DFT results

Within DFT (LDA), zinc blende AlN with Dy on 33.3% of the cation sites (stress-free, one quasi-random Al32Dy16N48 cell) (remark: not checked against measurements) is found to have an energy relative to the wurtzite phase of 90.4 meV per formula unit. Within HSE06 on r2SCAN+rVV10 geometries, layered hexagonal (held flat) Al0.67Sc0.33N with Gd on 8.33% of the cation sites (stress-free, one quasi-random Al28Sc16Gd4N48 cell) (remark: not checked against measurements) is found to have an energy relative to the wurtzite phase of 104.0 meV per formula unit. Within HSE06 on r2SCAN+rVV10 geometries, cubic zinc-blende ZnO with 25% of the cations substituted by Li and 25% by Sc (no applied stress, one SQS realization with cell contents Zn₂₄Li₁₂Sc₁₂O₄₈) (remark: not checked against measurements) is found to have an energy relative to the wurtzite phase of 61.3 meV per formula unit. Within DFT-PBEsol, rock-salt Ga₀.₇₅Sc₀.₂₅N doped with 2.08 at.% In (cation basis) (no applied stress, one SQS realization with cell contents Ga₃₅Sc₁₂InN₄₈) (remark: the same calculation in r2SCAN+rVV10 missed its lab check) is found to have an energy relative to the wurtzite phase of 444.5 meV per formula unit. (Zn, Ta) co-doped layered hexagonal GaN with 16.7% Zn and 8.33% Ta on the cation sites, layers held flat (no applied stress, one SQS realization with cell contents Ga₃₆Zn₈Ta₄N₄₈) was studied in DFT (LDA) (remark: not checked against measurements), where its energy relative to the wurtzite phase equals 363.9 meV per formula unit. cubic zinc-blende GaN with 8.33% of the cations substituted by Ca and 4.17% by Ta (no applied stress, one SQS realization with cell contents Ga₄₂Ca₄Ta₂N₄₈) was studied in r2SCAN+rVV10 (remark: not checked against measurements), where its energy relative to the wurtzite phase equals 66.3 meV per formula unit. rock-salt AlN co-doped with 4.17 at.% Mg and 4.17 at.% Sn (cation basis) (no applied stress, one SQS realization with cell contents Al₄₄Mg₂Sn₂N₄₈) was studied in r2SCAN+rVV10 (remark: this method missed its lab check), where its energy relative to the wurtzite phase equals 317.5 meV per formula unit. rock salt AlN with In on 16.7% of the cation sites (stress-free, one quasi-random Al40In8N48 cell) was studied in DFT-PBEsol (remark: the same calculation in r2SCAN+rVV10 missed its lab check), where its energy relative to the wurtzite phase equals 405.1 meV per formula unit.